Computed values

monoclinic HfO2 (P21/c), Ti on Hf's site next to a vacancy of O, charge 0, spin 1, on the O site with 3 Hf at a mean 2.08 Å, about C1 symmetry by DFT-HSE06 => integrated spin density summed over all Hf sites 0.36 electrons, integrated spin density summed over all O sites 0.36 electrons, integrated spin density summed over all Ti sites 1.28 electrons
amorphous multicomponent oxide with In, Ga and Zn cations in a mole ratio of 1:4:1, O atom (bonded to 3 In; 2.80 Å from the defect) at interstitial H (charge +1; as a hydroxyl; nearest metals Ga at 2.4 Å, Ga at 2.5 Å, Ga at 2.6 Å, Ga at 2.6 Å and In at 2.7 Å) by DFT-r2SCAN (remark: not checked against measurements; a learned potential made the glass; without the cell's charged background, about 0.2 eV higher per unit of positive charge; with the core hole its sign may differ) => initial-state contribution to the O 1s binding energy shift from the average over O atoms in the defect-free film -0.26 eV, O 1s binding energy shift without final-state effects, relative to the same atom in the absence of the defect 0.07 eV
Si vacancy near the interface of SiO2 on 4H-SiC(11-20), in 4H-SiC, 3.8 Å from interface 2, site coordinated by 4 C by DFT-HSE06 (remark: one site in one model; shallow levels aren't counted; the defect moves or rebonds away from this site) => stable charge state q at E_F = E_V (4H-SiC) 2 e, stable defect charge in the n-type limit (E_F = E_CBM) of 4H-SiC -3 e
the aqueous equilibrium [Co(H2O)6]²⁺ + C6H4NO2⁻ ⇌ [Co(C6H4NO2)(H2O)4]⁺ + 2 H2O, ligand, in any protonation state: picolinate by PBE0-D3(BJ)/SMD//B3LYP-D4 with 12 explicit outer waters (remark: the same calculation in ωB97M-V/SMD missed its lab check; the method's mean absolute error on like measurements is 2.2 log units) => log10 of the stability constant at 25 °C 11.4